Simulation summary

compound  symmetry  system  method  remark  result
initially bare anatase TiO2(101), after adsorbing 7.8 HBr per nm²  -  1.16 nm² cell  r²SCAN+rVV10  a rebuilt layer, which a real surface needn't reach  pre-modification mean Bader charge, lifted surface O bonded to 2 added H -1.04 e; mean Bader charge on the modified surface, lifted O bonded to 2 added H -1.20 e
the gas-phase dissociative ionization e⁻ + MoMe(CO)3 → MoMe(CO)2 + CO⁺ + 2 e⁻  -  -  B2GP-PLYP-D3(BJ)//ωB97X-D3(BJ)  not checked against measurements  reaction threshold energy from thermochemistry at 0 K 15.76 eV
one Li atom on a free-standing h-BN sheet, one layer thick, with a 21.8° grain boundary built from 5-7 dislocation cores with N-N bonds  -  landing site when arriving from above  r²SCAN+rVV10  -  Bader charge of Li 0.24 e; local magnetic moment on the Li atom from Hirshfeld partitioning 0.68 Bohr magnetons; N↑ − N↓ 1 Bohr magnetons; r<sub>min</sub>(Li–N) 2.24 angstrom
amorphous In-Ga-Zn-O (In:Ga:Zn = 2:2:1)  -  O atom (neighbours In at 2.09 Å (which has 5 O), In at 2.10 Å (6 O), In at 2.10 Å (3 O); 3.03 Å from the defect) at interstitial H (charge -1; as H on metal; nearest metals In at 1.7 Å, In at 3.1 Å, In at 3.2 Å, Ga at 3.4 Å and Ga at 3.5 Å)  HSE06 on r²SCAN geometries  such values missed their lab check; a learned potential made the glass; usually not the lowest form at this charge; includes a lasting rearrangement of the glass  C_Q (e²qQ/h) of ¹⁷O 4.60 MHz; EFG asymmetry parameter η 0.66
Mo(CO)6 adsorbate on a bare silicon (100) substrate, p(2×2) buckled-dimer surface  -  undissociated, 0.85 molecules/nm²  r²SCAN+rVV10  at best metastable, as a reacted form is lower in r2SCAN+rVV10  shortest bond from adsorbate C to surface Si 1.96 angstrom; shortest bond from adsorbate O to surface Si 1.83 angstrom; largest change in carbon-oxygen bond length on adsorption 0.167 angstrom; largest change in molybdenum-carbon bond length on adsorption -0.111 angstrom
amorphous Si<sub>3</sub>N<sub>4</sub> with 4.3×10¹⁴ cm⁻² NH<sub>2</sub> and 4.3×10¹⁴ cm⁻² NH  -  reaction MoCl5 → MoCl5* (in which the surface's Si-N bond parts), 1.16 nm² periodic slab, gas held at 10 Pa  transition-state theory on HSE06-D3(BJ)//r²SCAN+rVV10  r2SCAN+rVV10 missed its lab check on sticking probabilities; includes a surface proton's move; its edge-sharing tetrahedra may be unusually reactive; one patch of a glass that a learned potential made; the slab has a lower form; with estimated vibrations  log10[k(250 °C)/s⁻¹] for the adsorbed precursor state reacting -2.0
amorphous InGaZnO<sub>4</sub> quenched at 3 K/ps  -  In atom (bonded to 6 O at 2.12 to 2.26 Å), melt-quench model no. 1, without defects  HSE06 on r²SCAN geometries  such values missed their lab check, which had only other elements; a learned potential made the glass  nuclear quadrupole interaction constant C_Q(¹¹⁵In) -147 MHz
rock-salt MgO  -  Fe-for-Mg substitution, most favourable atomic arrangement for each defect charge  DD-r²SCAN  not checked against measurements  relaxation volume at charge -1, Fermi level at the top of the valence band 5.1 Å³; Ω<sub>rel</sub> for q = -1 with E<sub>F</sub> at the conduction-band minimum -5.3 Å³
HfZrO<sub>4</sub>  P2<sub>1</sub>  La-for-Zr substitution, atomically ordered alloy  DD-RSH-CAM  this method missed its lab check on levels  ZPL position for electron capture by a center of charge 0 5.29 eV; Franck–Condon relaxation energy on electron trapping by the 0 charge state 1.61 eV; average phonon energy for electron capture in charge state 0 73 meV; lower-bound estimate of the Huang–Rhys parameter S for electron trapping in charge state 0 22.2; classical ΔE<sub>b</sub> for nonradiative electron capture at charge 0 2.11 eV; PL peak position for radiative electron capture by the 0 charge state 3.68 eV
wurtzite AlN doped with 4.17% Yb on the cation sites  -  σ = 0, monodomain, single SQS configuration, Al<sub>46</sub>Yb<sub>2</sub>N<sub>48</sub>  HSE  not checked against measurements  elastic constant C<sub>11</sub> 384 GPa; elastic constant C<sub>12</sub> 140 GPa; elastic constant C<sub>13</sub> 114 GPa; elastic constant C<sub>33</sub> 353 GPa; elastic constant C<sub>44</sub> 116 GPa
an isolated pair of neutral Sc and Xe atoms  -  lowest electronic state found, head-on collision, by centre-of-mass energy  scalar-relativistic PBE0  not checked against measurements  minimum internuclear distance at a collision energy of 1 eV 2.561 angstrom; minimum internuclear distance at a collision energy of 3 eV 2.211 angstrom; minimum internuclear distance at a collision energy of 10 eV 1.854 angstrom; minimum internuclear distance at a collision energy of 30 eV 1.527 angstrom; minimum internuclear distance at a collision energy of 100 eV 1.174 angstrom; minimum internuclear distance at a collision energy of 300 eV 0.880 angstrom
CH<sub>3</sub>CHC(ads) → CH<sub>2</sub>CHC(ads) + H(ads) on the Mo(110) surface  -  -  r²SCAN+rVV10//rev-vdW-DF2  the same calculation in rev-vdW-DF2 missed its lab check  E<sub>TS</sub> − E<sub>IS</sub>, with the adsorbed reactant as initial state 0.32 eV